First-principles data

According to rev-vdW-DF2, adsorbed CH3NH2 on Si-terminated NiSi2(111) (remark: this method missed its lab check on binding energies) has a harmonic free energy of adsorption at 10 Pa (200 °C) of 0.18 eV, a harmonic free energy of adsorption at 10 Pa (300 °C) of 0.42 eV and a harmonic free energy of adsorption at 10 Pa (400 °C) of 0.66 eV.
At the optB88-vdW//rev-vdW-DF2 level, AlHCl2/Cu(111) (remark: the same calculation in rev-vdW-DF2 missed its lab check on binding energies) shows a harmonic free energy of adsorption at 10 Pa (200 °C) of -0.18 eV, a harmonic free energy of adsorption at 10 Pa (300 °C) of 0.06 eV and a harmonic free energy of adsorption at 10 Pa (400 °C) of 0.31 eV.
At the r²SCAN+rVV10//rev-vdW-DF2 level, adsorbed CO on Sc–Si-terminated ScSi(010) (lattice constants ordered c < a < b) (remark: the same calculation in rev-vdW-DF2 missed its lab check on binding energies; the program warned about an electronic state) shows a harmonic free energy of adsorption at 10 Pa (200 °C) of -0.56 eV, a harmonic free energy of adsorption at 10 Pa (300 °C) of -0.32 eV and a harmonic free energy of adsorption at 10 Pa (400 °C) of -0.08 eV.
According to r²SCAN+rVV10//rev-vdW-DF2, SiH2F2/Ir(211) (remark: the same calculation in rev-vdW-DF2 missed its lab check on binding energies; some starts fell apart, so it may be short-lived) has a harmonic free energy of adsorption at 10 Pa (200 °C) of 0.64 eV, a harmonic free energy of adsorption at 10 Pa (300 °C) of 0.85 eV and a harmonic free energy of adsorption at 10 Pa (400 °C) of 1.06 eV.